First-principles data

Formula  Symmetry  System  Functional  Remark  Result
near-interface V_Si at SiO₂/4H-SiC(11̄00)  -  0.2 Å into the 4H-SiC from interface 2, at a site bonded to 3 C + 1 O, Fermi level at the VBM of 4H-SiC, against Si  HISS  one site in one model; the defect moves or rebonds away from this site; not checked against measurements  defect formation energy in charge state +2 5.30 eV; defect formation energy in charge state +1 6.64 eV; defect formation energy in charge state 0 8.83 eV
hydroxylated monoclinic HfO2(-111), with 2.3 terminal OH and 2.3 bridging OH per nm²  -  surface Hf atom (bonded to 6 O, and to N of the adsorbate; 1.8 Å below the adsorbate-free surface's top heavy atom) beside intact adsorbed SiH3(NEt2), coverage 0.76 per nm²  HSE06 ΔSCF on r2SCAN+rVV10 geometries  its lab check passed, but had no case like this; its calibration, in a metal, may not carry over; less sure for a transition metal in a compound  E_B(Hf 4f7/2) (adsorbate-free surface E_vac = 0, calibrated to one experimental line) 21.41 eV
the reaction CH3CH2OH* → CH3CH2O* + H* on Rh(111) precovered with 1.9 (EtCp) per nm²  -  1.57 nm² cell  harmonic transition-state theory on rev-vdW-DF2  this method missed its lab check on clean surfaces' barriers; any barrier to entering the layer is left out  log10 of the probability of reaction per impinging gas molecule at 300 °C, provided the layer does not block it -2.9
amorphous In-Ga-Zn oxide (In:Ga:Zn = 3:1:2)  -  O atom (bonded to 3 In and 1 Zn; 3.24 Å from the defect) at interstitial H (charge +1; as a hydroxyl; nearest metals Zn at 2.4 Å, In at 2.5 Å, Zn at 2.7 Å, In at 2.8 Å and Ga at 2.8 Å)  r2SCAN  such values missed their lab check; a learned potential made the glass  C_Q(¹⁷O) -1.55 MHz; electric field gradient asymmetry parameter 0.65
intermediate in aqueous HF₂⁻ etching of the Si-C bond of the organosilicate low-k model cluster Si(OH)₃-CH₃  -  2 further explicit waters, etchant at 1 mol/L, associative path; at this point: adduct  B3LYP-D4/C-PCM  -  interatomic distance r(Si-C) for the bond to the departing group 1.873 Å; Si-F bond length (entering group) 1.760 Å; new bond–leaving group bond angle 94 deg
a-Ga-Zn-O (cation ratio Ga:Zn = 1:1)  -  O atom (bonded to 1 Ga and 3 Zn; 3.28 Å from the defect) at interstitial H (charge -1; as a hydroxyl; nearest metals Zn at 2.3 Å, Zn at 2.4 Å, Ga at 2.6 Å, Zn at 2.9 Å and Ga at 2.9 Å)  LAK on r2SCAN geometries  such values missed their lab check; a learned potential made the glass; metals trap two of the electrons; includes a lasting rearrangement of the glass  C_Q(¹⁷O) -2.44 MHz
amorphous Ga-Zn oxide (Ga:Zn = 1:5)  -  O atom (neighbours Ga at 1.85 Å (which has 3 O), Zn at 1.97 Å (4 O), Zn at 2.02 Å (4 O), Zn at 2.26 Å (5 O); 2.92 Å from the defect) at an O vacancy with one H 3.4 Å away (charge 0; as H on metal; the missing O was bonded to 1 Ga and 3 Zn; the metals nearest to the vacant site are Ga at 1.6 Å, Zn at 1.9 Å, Zn at 2.4 Å, Zn at 2.5 Å and Zn at 3.3 Å)  LAK on r2SCAN geometries  a learned potential made the glass; the structure isn't a minimum in HSE06; this form is never the stable one in HSE06  N_s↑ − N_s↓ in the atom's PAW sphere 0.004 electrons; p component of the local spin magnetization in the PAW sphere 0.076 electrons
bare TiN(100)  -  surface Ti atom (bonded to 5 N, and to In of the adsorbate; 0.1 Å below the adsorbate-free surface's top heavy atom) beside the adsorbed product of the step InMe3 → InMe2* + Me*, coverage 0.86 per nm²  r2SCAN on r2SCAN+rVV10 geometries  the product may have lower forms  ground-state partial charge on Ti from Bader analysis 1.74 e; q_Bader(Ti) with the core hole (hole charge included) 1.37 e
clean (110) surface of molybdenum  -  band of the bend of SiH bonded to three Mo (the lower in wavenumber of 2 such; one mode per cell) at the reacting site before the step Cl* + SiH3* → SiH3Cl (earlier: SiH3Cl dissociates at its bond to Cl), A_cell = 1.1 nm²  rev-vdW-DF2  not checked against measurements  surface-normal component of the infrared intensity per cell 2.9 km/mol
cubic O₃Y₂  Ia3̄  aluminum substituting for yttrium (Al_Y), charge -1, spin 1/2, on the Y site with 6 O at a mean 2.28 Å, about C1 symmetry, nucleus: O with 4 Y at 2.21 to 2.37 Å, 2.37 Å from the atom with the most spin  HSE06  -  ¹⁷O Fermi contact term -16.0 MHz; anisotropic ¹⁷O hyperfine coupling constant b (A∥ = a + 2b) -2.77 MHz; e²qQ/h for ¹⁷O -0.83 MHz; asymmetry parameter η 0.12; net unpaired spin inside the atomic Voronoi polyhedron 0.056 electrons; N_s↑ − N_s↓ in the atom's PAW sphere 0.002 electrons
4H-CSi  -  interstitial silver (Agᵢ), 4H structure, net charge +1  r2SCAN  such values missed their lab check; the frozen core may make Si's shifts 10 to 20% too large  initial-state Si 2p core-level binding-energy shift relative to the perfect crystal, averaged over 3 atoms 2.3 Å from the defect center 0.91 eV; initial-state Si 2p core-level binding-energy shift relative to the perfect crystal, averaged over 2 atoms 2.4 Å from the defect center 0.73 eV; initial-state Si 2p core-level shift ΔE_B with respect to the perfect crystal for the atom at 2.5 Å from the defect centre 0.71 eV
Si  -  fluorine-bismuth pair (Fᵢ–Bi_Si), ground-state structure at each charge state q  HSE06  the pair may not be bound  min eig(P_ij), elastic dipole tensor, q = +2, E_F − E_VBM = 0 (positive for expansion) 13.8 eV; P_2 (principal elastic dipole components ordered P_1 ≤ P_2 ≤ P_3, positive = expansive), q = +2, E_F = E_VBM 13.8 eV; P_1 in the +2 charge state for E_F = E_v (elastic dipole principal values ordered P_1 ≥ P_2 ≥ P_3, positive for dilatation of the crystal) 25.8 eV